Calculated properties

Within DFT (PBE), Cu5Zn2 (R-3m) is found to have a volume of 12.6 Å³/atom. The (100) surface plane of B27 titanium monosilicide (6.5 Å thick film) was studied in DFT (PBE), where its mean distance to the nearest neighbour equals 2.447 Å, its distance between the film's outermost nuclei equals 4.846 Å and its shortest distance between two atoms equals 2.381 Å. Within DFT (PBEsol), a film with its surfaces parallel to the (112̄0) planes of tantalum mononitride (TaN) (approximately 7 Å thick, with V on the outermost Ta sites) is found to have a net magnetic moment of 0.32 μB/atom. Within DFT (PBE), the neutral point defect Y_Sc (site 2 of 4) in YSc₄Al₂N₇ (Cm) (42-atom host supercell, chemical potentials taken from the elemental phases) (remark: doubtful: it includes the strain energy of another functional's geometry) is found to have a formation energy of 0.87 eV.